DFT results

We ran MACE-MPA-0 (machine-learned potential) on AgAu3Pd4 (space group C2/m, no. 12) (+1.5% biaxial strain in the (100) plane) and found that its energy relative to the unstrained cell is 3.273 meV/atom and its mean in-plane stress, positive in tension is 2.024 GPa. We ran PET-OMat-S (machine-learned potential) on hcp Au (+1.6% biaxial strain in the (11-20) plane) and found that its energy relative to the unstrained cell is 1.886 meV/atom and its mean in-plane stress, positive in tension is 1.226 GPa. When CdMg2O6Zn3 (space group Cm, no. 8) (-2.25% uniaxial strain along [001], other dimensions held) is calculated with MACE-MPA-0+D3(BJ) (machine-learned potential), the energy relative to the unstrained cell is 3.364 meV/atom and the uniaxial stress, positive in tension is -3.820 GPa. We ran r²SCAN on Mg3Sr (space group P6_3/mmc, no. 194) (+0.75% biaxial strain in the (0001) plane) (remark: doubtful) and found that its energy relative to the unstrained cell is 0.229 meV/atom.